First-principles data

crystal	symmetry	case	functional	calculated band gap [eV]
W$_3$MoSi$_2$	Fmm2	+1% uniaxial strain parallel to [100]	r²SCAN	0.00
Sn$_3$GeSi$_2$	C222	-	HSEsol	0.70
Nb5Ni2	I4/mmm	at 4 GPa	r²SCAN	0.00
CaAs	P-62m	+1% uniaxial strain along [0001]	vdW-DF-C09	0.00